Computed values

| Formula | Space group | System | Functional | Remark | Result |
|---|---|---|---|---|---|
| Cu12NbO4(PO4)3 | P3m1 | - | DD-r2SCANH with spin-orbit coupling | - | calculated band gap Eg 1.97 eV |
| ZrTiPd | P4/nmm | slab: large | r²SCAN | −2.98 eV and −3.00 eV on other faces | adsorption energy E_ads of F at the r2SCAN level -2.36 eV |
| Zn35MoO36 | Cm | - | r²SCAN | - | net magnetic moment μ 0.04 Bohr magnetons per atom |
| Y2AuSn | Amm2 | - | r²SCAN | - | shear modulus 42 GPa; elastic modulus 108 GPa |
| half-Heusler TaRhSn | - | - | r2SCAN+rVV10 | - | shear modulus 78 GPa; elastic modulus 205 GPa |
| La2Cu7Ga3 | P2/m | (001) surface plane | RPBE | - | DFT (RPBE) adsorption energy for C* 2.68 eV |
| LiNbO3-type zinc metastannate | R3c | - | HSE | - | cell volume per atom 11.2 Å^3/atom |
| TiNi2Cu | Pmmn | neutral Ni vacancy | r²SCAN | - | ΔM_tot per vacancy 0.00 μ_B |
| VFe4 | Fmmm | (117) surface plane | r²SCAN | - | electron work function 4.48 eV |
| germanium ditelluride (GeTe2) | P21/c | - | r2SCAN+rVV10 | - | calculated difference between the minimum direct gap and the fundamental band gap of the freestanding monolayer 0.00 eV; monolayer ionization potential 5.26 eV; vacuum potential step across an isolated monolayer 0.00 eV; calculated band gap shift of the free-standing single layer relative to the bulk 0.43 eV; net sheet magnetisation of a free-standing layer 0 μB per nm² |
| xenotime-type scandium arsenate | - | (310) surface plane | r²SCAN | - | surface energy σ 0.86 J/m2 |
| B20 CrGe | P213 | (100) surface | GGA-PBEsol | - | surface energy σ 1.77 J/m2 |